First-principles data

With RPBE, we obtain for B13Si2 (R-3m) a formation energy of 0.25 eV/atom.
Calculations on ScCu2AlO4 (C2/m) with SevenNet-l3i5+D3(BJ) (machine-learned potential) yield a formation energy of -2.19 eV/atom.